* ordered Cd₀.₂₅Zn₀.₇₅Se₀.₅Te₀.₅ [R3m, no. 160], (112̄0) surface plane, 4.2 Å film: HISS electron affinity 3.00 eV
* fluorite CaF₂, (311) surface plane, 11.5 Å film: WC electron affinity 1.44 eV